At the HSE06 on r2SCAN geometries level, an O atom (bonded to 1 In, 1 Ga and 1 Zn; 3.52 Å from the defect) at an O vacancy holding two H (charge 0; as two H on metals; the missing O was bonded to 2 In, 1 Ga and 1 Zn; nearest metals Ga at 1.8 Å, In at 2.2 Å, In at 2.3 Å, Zn at 2.3 Å and In at 3.6 Å) in amorphous InGaZnO4 cooled from the melt at 270 K/ps (remark: such values missed their lab check; a learned potential made the glass) shows a ¹⁷O quadrupole coupling C_Q (eQV_zz/h) of -5.70 MHz.
At the r2SCAN + transition-state theory with r2SCAN vibrations level, NiSi2 [Fm-3m] (0.2 at.% excess Si) (remark: this method missed its lab check on diffusion in compounds; which defect holds an off-stoichiometry is unsure; leaves out a mechanism that could be faster) shows a diffusion activation energy Q at 300 °C for net transport of entire formula units (not tracer diffusion) of 2.30 eV, a log10 of the mass-transport (not tracer) diffusion coefficient of whole formula units in cm²/s at 100 °C of -32.8, a log10 of the mass-transport (not tracer) diffusion coefficient of whole formula units in cm²/s at 300 °C of -21.9, a log10 of the mass-transport (not tracer) diffusion coefficient of whole formula units in cm²/s at 400 °C of -18.9, a pre-exponential factor of the net-transport (non-tracer) diffusion coefficient of whole formula units of 0.02 cm²/s and an activation volume ΔV* of the net-transport diffusion coefficient of complete formula units (not a tracer coefficient) of 0.41 atomic volumes.
At the BEEF-vdW on rev-vdW-DF2 geometries level, an ordered monolayer of the thiol C18H38S (R-SH → RS* + ½ H2, R = octadecyl) on clean Pt(111) (remark: this kind of calculation missed its lab check) shows a most favourable monolayer density in terms of energy per molecule (of 3.75, 4.28 and 5) of 3.75 molecules/nm².
According to r2SCAN+rVV10, an adatom of K on free-standing monolayer 1T-PtS2 (remark: not checked against measurements) has a defect formation energy in the neutral charge state, with the K chemical potential set by bcc K of -1.44 eV.
At the HSE06 on r2SCAN geometries level, an In atom (bonded to 5 O; 3.62 Å from the defect) at an O vacancy holding one H (charge -1; as H on metal; the missing O was bonded to 3 In; nearest metals In at 1.8 Å, In at 2.0 Å, In at 2.5 Å, Zn at 2.6 Å and In at 3.6 Å) in amorphous indium gallium zinc oxide with an atomic ratio of In:Ga:Zn = 3:1:1 (remark: such values missed their lab check, which had only other elements; a learned potential made the glass; metals trap two of the electrons, and in HSE06 such forms are almost never as stable as charge +1) shows a C_Q (e²qQ/h) of ¹¹⁵In of -323 MHz.
At the PBEsol (partly with r2SCAN force constants) + T-matrix and Boltzmann transport level, a Fe_i center in wurtzite AlN [P6_3mc] (defect charge +2, conc. 1E20 cm-3, w/o free-carrier scattering, directional avg.) (remark: the same calculation in r2SCAN missed its lab check on dopants that give free carriers; the defect's scattering is probably a little low) shows a LTC at 300 K with the defect modelled as massless and altering only the interatomic force constants of 200 W/m·K.
At the rev-vdW-DF2 level, the band of the Mo-Cl stretch of Cl bonded to Mo (mixed with the wag of NH2 bonded to Si; 2 modes per cell) at the reacting site after the step N-H* + MoO2Cl2 → N-MoO2Cl* + HCl on Si(100)-(2×1) with 0.5 ML NH2 and 0.5 ML H (one of each on every dimer, NH2 all on one side of the row) (computational cell 1.2 nm² in area) (remark: the product may have lower forms) shows an intensity-weighted average harmonic wavenumber of 406 cm⁻¹.
According to r2SCAN with HSE06 band edges, a Mn_i center in rutile TiO2 [P4_2/mnm] (remark: a lower state may be missing; a charge may not be stable; a further charge may be stable) has a highest thermodynamically stable charge state of 7 e.
According to r2SCAN ΔSCF, F_O–Al_Si in quartz (SiO2) [P3_221] (charge 0, atom: F with 1 Si at 1.66 Å and 1 Al at 1.89 Å, part of the defect) (remark: such values missed their lab check, which had only other elements) has a F 1s binding energy minus that of fluorine substituting for oxygen in charge state +1 of -1.66 eV, an initial-state contribution to the F 1s core-level shift relative to substitutional F on the O site in charge state +1 of -1.87 eV and a final-state screening term in ΔE_B(F 1s) relative to F_O(q = +1) of 0.21 eV.
At the harmonic transition-state theory on r2SCAN+rVV10//rev-vdW-DF2 level, the reaction Rh(acac)3* → Rh(CH3C(O)CHC(CH2)O)(acac)2* + H* on Rh(111) precovered with 15.9 Si per nm² (1.57 nm² cell, acac: acetylacetonate) (remark: the same calculation in rev-vdW-DF2 missed its lab check on clean surfaces' barriers; the slab's lower magnetic state isn't used) shows a log10 of the forward rate constant in s⁻¹ at 200 °C of -4.0, a log10 of the forward rate constant in s⁻¹ at 300 °C of -1.3, a log10 of the forward rate constant in s⁻¹ at 400 °C of 0.6, a lg(k_rev/s⁻¹) at 300 °C, site-normalised, unit coverages of -21.0 and a log10 of the reaction probability per gas-surface collision at 300 °C of -14.4.
According to B3LYP-D4/C-PCM, the transition state in the aqueous cleavage of the Si-Si bond of SiH(SiH3)2-SiH3 (a cluster model of silicon) by NH3 (3 further explicit waters, etchant at 1 mol/L, direct path with no adduct; at this point: Si-N forms, Si-Si breaks and H transfer) has a distance between the central Si and the leaving Si of 4.085 Å, an imaginary-mode frequency ν_i (magnitude) of 1211 cm⁻¹, a forming Si–N bond distance of 1.790 Å and an angle between the incoming and leaving groups at the reaction center of 48 deg.
According to HSE06 on r2SCAN+rVV10 geometries, Al-doped rocksalt Ga0.75Sc0.25N with 16.7% of the cation sites substituted (relaxed lattice parameters and positions (zero stress), one Ga28Sc12Al8N48 SQS, no configurational averaging) (remark: the same calculation in r2SCAN+rVV10 missed its lab check) has an energy above the wurtzite phase of 461.4 meV per formula unit.
According to rev-vdW-DF2//r2SCAN+rVV10, the reaction [C2H5O]* + Ru(tmm)(CO)3 → [C2H5O]Ru(tmm)(CO)2* + CO (Ru(tmm)(CO)3 = tricarbonyl(trimethylenemethane)ruthenium) at a full inhibitor layer of ethanol (bound by EtOH + OH* → C2H5O* + H2O; 5.6 per nm²), less one molecule per cell, on Cu2O(100) with a bridging OH density of 5.6 nm⁻², as a model of the native oxide on Cu (1.43 nm² of surface per supercell) (remark: not checked against measurements; a higher saddle may lie on the way; a surface atom is drawn up, over an unknown barrier; an unconfirmed saddle) has an E_TS − E(separated reactants) of 2.45 eV and an activation energy E_a referenced to the adsorbed state of 3.00 eV.
At the ωB97M-V/SMD//B3LYP-D4 level, yttrium–oxygen bond rupture by the combined action of HF and H3O⁺ in water for the Y(OH)2(H2O)–OSi(OH)3 cluster representing yttrium silicate (explicit solvation by 3 extra waters, 1 molar etchant in preassociated form, bond from metal to entering group formed first) (remark: this method missed its lab check; in ωB97M-V/SMD it lies below a neighboring minimum, so is no barrier from that side; includes the metal's uptake of water; the metal may hold too few waters; forms with a further bridge, which can be much lower, were left out) shows a ΔG(separated reactants → TS2) at 25 °C with 2 H transfers in TS2 of -149.8 kJ mol⁻¹ and a free energy of the third transition state (Y-O bond breaking) with respect to the isolated reactants at 25 °C of -136.7 kJ mol⁻¹.
According to r2SCAN-D4//ωB97X-D3(BJ), the gas-phase DEA reaction RhH(PF3)4 + e⁻ → Rh(PF3)4 + H⁻ (remark: not checked against measurements) has a thermodynamic threshold energy at 0 K of 2.44 eV.
According to r2SCAN-D4//ωB97X-D3(BJ), the gas-phase dissociation LuMe3 → LuMe2 + CH3 (remark: not checked against measurements) has an energy required to break the bond at T = 0 K of 2.63 eV.
At the HSE06 level, a vacancy of N next to a vacancy of Si in β-Si3N4 [P63/m] (on the N site with 3 Si neighbours at a mean 1.73 Å, net spin 0 μB at charge -1 and 1 μB at charge -2, in a metastable form at charge -1) (remark: a lower electronic state was found; one charge is never the lowest (negative U); such values missed their lab check) shows a reorganisation energy λ for q = -1, starting at the q = -2 equilibrium geometry of 0.41 eV, an electron–phonon coupling strength (Huang–Rhys factor) in charge state -1, from the geometry of charge state -2 of 5.1, an effective vibrational energy ħΩ of the charge -1 state along the -1/-2 configuration coordinate of 56 meV, a reorganisation energy λ for q = -2, starting at the q = -1 equilibrium geometry of 0.45 eV, an electron–phonon coupling strength (Huang–Rhys factor) in charge state -2, from the geometry of charge state -1 of 5.3 and an effective vibrational energy ħΩ of the charge -2 state along the -1/-2 configuration coordinate of 66 meV.
According to LAK, Nb3Be2 [P4/mbm] (r2SCAN structure) has a specific Sharvin conductance, (001) plane of 0.896 ×10¹⁵ S/m², a specific Sharvin conductance, (100) plane of 0.742 ×10¹⁵ S/m², a specific Sharvin conductance, (110) plane of 0.682 ×10¹⁵ S/m², a specific Sharvin conductance, (101) plane of 0.879 ×10¹⁵ S/m² and a specific Sharvin conductance, (111) plane of 0.856 ×10¹⁵ S/m².
According to r2SCAN, a Ga atom (bonded to 4 O; to 5 O without the defect; 2.75 Å from the defect) at interstitial H (charge -1; as H on metal; nearest metals In at 1.9 Å, In at 1.9 Å, Ga at 2.7 Å, Ga at 2.8 Å and Ga at 3.3 Å) in amorphous indium-gallium oxide (1:2 In:Ga) (remark: such values missed their lab check; a learned potential made the glass; usually not the lowest form at this charge) has a C_Q (e²qQ/h) of ⁷¹Ga of -21.1 MHz and a η (EFG) of 0.21.
At the rev-vdW-DF2//r2SCAN+rVV10 level, the reaction Mo(NMe2)4 → C8H23MoN4* + H* (by C-H scission; Mo(NMe2)4 = tetrakis(dimethylamido)molybdenum) at a full inhibitor layer of aniline (bound by aniline → C6H6N* + ½ H2; 2.6 per nm²), less one molecule per cell, on bare Mo(110) (1.54 nm² cell) (remark: not checked against measurements; its electronic state is in doubt) shows an activation energy E_a referenced to the adsorbed state of 0.60 eV.
According to r2SCAN+rVV10, planar-constrained hexagonal h-ZnO with 66.7% of the cations replaced by Mg (lattice-matched in plane to wurtzite (0001), biaxially strained by +2%, one SQS supercell (Mg32Zn16O48)) has a crystal volume per cation-sublattice site of 21.04 Å³, an axial ratio c/a of 1.325 and a mean biaxial stress (tension positive) of -14.0 GPa.
According to r2SCAN, a Zn atom (bonded to 4 O at 1.91 to 2.10 Å) (the higher in coupling of 2 such) in amorphous indium gallium zinc oxide with an atomic ratio of In:Ga:Zn = 5:1:6 (sample 3, generated by quenching, no defect introduced) (remark: such values missed their lab check; a learned potential made the glass) has a zinc-67 quadrupolar coupling C_Q of 26.0 MHz and a η (EFG) of 0.49.
According to PBE0-D3(BJ), the gas-phase reaction BH2(NMe2) → BH(NMe2) + H (remark: not checked against measurements) has a bond dissociation energy at 298 K (as an enthalpy) of 426.7 kJ mol⁻¹ and a reaction entropy at 298 K and 1 bar of 125 J/(mol K).
According to optB88-vdW//rev-vdW-DF2, the reaction Si(CH3)2(OH)* → Si(CH3)2* + OH* on Ru(0001) (remark: not checked against measurements) has a ΔE of reaction with adsorbates at infinite separation of 0.39 eV.
At the TASK level, O vacancy close to the GaN(0001)/Al2O3 interface (2.7 Å into amorphous Al2O3 from interface 1 (Ga face, (0001), of GaN), site bonded to 3 Al) (remark: one site in one model; a metastable level in HSE06; a nearby site is lower; a lower state of another sort isn't counted; the carrier is trapped on other atoms nearby; not converged with the cell's size; the same calculation in HSE06 missed its lab check) shows a (+1/0) charge transition level above the VBM of GaN of 2.81 eV.
According to r2SCAN-D4//ωB97X-D3(BJ), the gas-phase DEA reaction YFCl2 + e⁻ → YFCl + Cl⁻ (remark: not checked against measurements) has a thermodynamic threshold energy at 0 K of 1.72 eV.
According to ωB97M-V//ωB97X-D3(BJ), the gas-phase dissociation VO(OiPr)⁺ → V(OiPr)⁺ + O (remark: not checked against measurements; unsure, as CCSD(T) disagrees) has a dissociation energy (T = 0 K) of 5.02 eV.
According to PBEsol, planar-constrained hexagonal h-AlN with 16.7% of the cations replaced by Er (relaxed lattice parameters and positions (zero stress), one Al40Er8N48 SQS, no configurational averaging) (remark: not checked against measurements) has an energy above the wurtzite phase of 186.7 meV per formula unit.
According to CCSD(T)//ωB97X-D3(BJ), the gas-phase dissociative electron attachment e⁻ + GaH3(NCMe) → GaH2(NCMe) + H⁻ (NCMe: acetonitrile) (remark: not checked against measurements) has a thermodynamic threshold energy at 0 K of 2.81 eV.
According to PBEsol on rescaled r2SCAN geometries, one additional O atom incorporated in an amorphous MoN matrix (in one cell, at the highest saddle of the easiest endless path, with nearby atoms Mo 1.99, Mo 2.11, Mo 2.12, Mo 2.17 Å away, without zero-point energy) (remark: not checked against measurements; an unconverged hop may be higher; for H in metallic glasses such barriers are mostly above the measured ones; a learned potential made the glass) has a per-atom permeation barrier with respect to gaseous triplet O2 of -0.67 eV.
According to harmonic transition-state theory on r2SCAN+rVV10//rev-vdW-DF2, the reaction cyclo[C(CH2CH3)CH2CH2CHCH]* → EtCpH* + H* on Ir(211) (EtCpH: 1-ethylcyclopentadiene) (remark: the same calculation in rev-vdW-DF2 missed its lab check on barriers) has a log10 of the forward rate constant in s⁻¹ at 200 °C of 12.6, a log10 of the forward rate constant in s⁻¹ at 300 °C of 12.6, a log10 of the forward rate constant in s⁻¹ at 400 °C of 12.6 and a lg(k_rev/s⁻¹) at 300 °C, site-normalised, unit coverages of 4.0.
According to ωB97M-V/SMD//B3LYP-D4 with no outer waters, the monocation [Ga(H2P2O7)(H2O)4]⁺ in water solution (octahedral, singlet, ligand bound by 2 phosphoryl O, protonated at phosphoryl O ×2; ligand, in any protonation state: pyrophosphate) has a lowest Wiberg bond order from Ga to the ligand's phosphoryl O of 0.48, a highest Wiberg bond order from Ga to the ligand's phosphoryl O of 0.49 and a Ga–OH2 Wiberg bond index of 0.38.